First-principles data

According to r²SCAN, an In atom (bonded to 4 O; 3.07 Å from the defect) at interstitial H (charge -1; as H on metal; nearest metals Zn at 1.7 Å, In at 1.9 Å, Ga at 2.9 Å, In at 3.1 Å and Ga at 3.5 Å) in a-InGaZnO4 obtained at a quenching rate of 270 K ps⁻¹ (remark: such values missed their lab check, which had only other elements; a learned potential made the glass; usually not the lowest form at this charge; includes a lasting rearrangement of the glass; the sign means little, as η is near 1) has a nuclear quadrupole interaction constant C_Q(¹¹⁵In) of -225 MHz and an asymmetry parameter of the nuclear quadrupole interaction of 0.99.